First-principles data

SCAN predicts that wolframite-type MgWO4 (ε_[010] = -0.5%, uniaxial) (remark: doubtful) has a harmonic mean of the directional hole effective masses of 3.865 m0.

PET-OMat-S (machine-learned potential) predicts that GeNiSi [Pnma, #62] has a bulk modulus B of 119 GPa.